Calculated properties

Formula & Case & Theory & Remark & Result \\
\hline
silicon adatom on silicon-precovered rhodium (211) (4.5 × 10¹⁴ preadsorbed atoms/cm²) & supercell area of 1.78 nm² & optB88-vdW//rev-vdW-DF2 & the same calculation in rev-vdW-DF2 missed its lab check on clean surfaces; the clean surface's cell may differ in width & ΔΔE_ads vs. clean surface (positive = weaker binding) 0.82 eV \\
gallium ad-atom on a single freestanding sheet of 2H-phase WS2 & - & r²SCAN+rVV10 & depends on the cell's size; the carrier is lower when delocalised; such values missed their lab check & acceptor ionization energy (-/0) 2.42 eV; E_c − ε(-/0) -0.45 eV; CTL (0/-1) w.r.t. vacuum -3.53 eV \\
reaction Ru(CH2CHCH2)2(cod)* + O* → Ru(CH2CHCH2)(CH2CCH2)(cod)* + OH* on Ru(0001) precovered with 7.5 O per nm² & 1.59 nm² cell, cod: 1,5-cyclooctadiene & rev-vdW-DF2 & this method missed its lab check on clean surfaces' barriers; the clean surface's cell may differ in width & transition-state energy relative to that on the clean surface, both referenced to the gas phase 0.91 eV \\
pseudomorphic Si on Si0.75Ge0.25(001) & Si atom (bonded to 3 Si at 2.35 to 2.37 Å and 1 Ge at 2.40 Å; 2.4 Å from the defect's centre; 7.6 Å into the Si0.75Ge0.25 from the other interface) at interstitial H (charge -1; 7.7 Å into the Si0.75Ge0.25 from the interface) in a stack & PBEsol ΔSCF on HSE06 geometries & atoms' shifts narrowly missed their lab check; one small model of the interface; the frozen core made Si's shifts 12% too large in test molecules & Si 2p core-level shift relative to the same atom in the defect-free structure -0.28 eV; Si 2p initial-state shift referenced to the same atom without the defect -0.28 eV; Si 2p chemical shift due to final-state effects, relative to the same atom in the defect-free system 0.00 eV \\
gallium zinc oxide (amorphous, 1 Ga per 1 Zn) & O atom (neighbours Ga at 1.82 Å (which has 4 O), Ga at 1.83 Å (4 O), Zn at 1.96 Å (4 O)), no defects, quench #3 & r²SCAN ΔSCF & not checked against measurements; a learned potential made the glass & O 1s core-level shift (CLS) from the mean O binding energy in the pristine film 0.07 eV \\
zinc-blende SiC & B_C–B_C center, 3C polytype, charge +1, spin 1/2, about Cs symmetry, nucleus: Si with 3 C at 1.88 to 1.89 Å and 1 B at 1.96 Å, 1.96 Å from the atom with the most spin, mean of 2 alike & PBEsol on HSE06 geometries & probably depends on the cell's size; the isotropic part lacks core polarization & ²⁹Si isotropic hyperfine coupling constant 4.74 MHz; anisotropic ²⁹Si hyperfine constant b (A∥ = a + 2b) -3.16 MHz \\
sapphire (Al2O3) & Mg_Al–Mg_Al center, charge -1, spin 1/2, about C1 symmetry, nucleus: Mg with 6 O at 1.91 to 2.29 Å, part of the defect, 2.29 Å from the atom with the most spin & DD-PBE0 on HSE06 geometries & - & ²⁵Mg quadrupolar coupling constant C_Q 9.26 MHz; N↑ − N↓ in the atom's Voronoi cell 0.004 electrons \\
hydroxyl-terminated hexagonal La2O3(0001) with a surface OH density of 10.0 nm⁻² & reaction O-H* + Ta(NMe2)5 → O-Ta(NMe2)4* + HNMe2 (first ligand exchange), 1.20 nm² supercell & r²SCAN+rVV10 & not checked against measurements & ΔE_ads before reaction (negative if bound) -1.30 eV; net reaction energy including product desorption, from separated reactants to separated products -1.69 eV; reaction energy at the most stable site found, from separated reactants to separated products -1.82 eV; ΔE_rxn from the separated reactants to the adsorbed products, prior to desorption -2.03 eV; desorption energy of the gaseous product 0.34 eV \\